{"compound": "Sc2GaS", "space_group": "Cmcm", "method": "HSE06 hybrid DFT", "computed E_gap [eV]": 0.00}
{"compound": "ScCrO3", "space_group": "Pnma", "method": "HSE06 hybrid DFT", "computed E_gap [eV]": 4.34}
{"compound": "TiW7S16", "space_group": "P-6m2", "method": "HSE06+D3", "computed E_gap [eV]": 0.00}
{"compound": "MgCdO2", "space_group": "I-42d", "method": "HSE06 hybrid DFT", "computed E_gap [eV]": 2.65}
{"compound": "MgZrN2", "space_group": "I41/amd", "method": "evGW0", "computed E_gap [eV]": 1.73}
{"compound": "Ca2TiWO6", "space_group": "P21/c", "method": "r2SCAN+U+rVV10", "computed E_gap [eV]": 0.90}
{"compound": "Ag2BeSnSe4", "space_group": "I-4", "method": "HSE06 hybrid DFT", "computed E_gap [eV]": 1.43}
{"compound": "Mn3WO6", "space_group": "R-3", "method": "HSE06 hybrid DFT", "computed E_gap [eV]": 2.68}
{"compound": "Ag40ScSb7S32", "space_group": "Cm", "method": "r2SCANh", "computed E_gap [eV]": 1.49}
{"compound": "GeW7S16", "space_group": "P-6m2", "method": "HSE06+D3", "computed E_gap [eV]": 0.00}
{"compound": "MgGa3As3Te", "space_group": "R3m", "method": "HSE06 hybrid DFT", "computed E_gap [eV]": 1.12}
{"compound": "SiO2", "space_group": "Cm", "method": "HSE06 hybrid DFT", "computed E_gap [eV]": 7.41, "experiment": "SiO2 (quartz, P3121): band gap 9.0 eV (approximate)"}
{"compound": "monazite-type LaAsO4", "space_group": "P21/c", "method": "evGW0", "computed E_gap [eV]": 7.77}
{"compound": "Sr2HfO4", "space_group": "P42/ncm", "method": "an optimally tuned hybrid with spin-orbit coupling", "computed E_gap [eV]": 6.32}
{"compound": "CaGe(PO4)2", "space_group": "C2/c", "method": "HSE06 hybrid DFT", "computed E_gap [eV]": 6.51}
{"compound": "SrGa2S4", "space_group": "Cccm", "method": "HSE06 hybrid DFT", "computed E_gap [eV]": 3.85, "experiment": "SrGa2S4 (orthorhombic, Fddd): band gap 4.4 eV"}